At the EAM (force field) level, MoTa [Pm3̄m, no. 221] (biaxially strained by +1.5% in the (111) plane) shows a volume of 17.0 Å³/atom.
According to PBE+U+D4, Cs2AuCuO2 [C2/m] has a volume of 28.3 Å³/atom.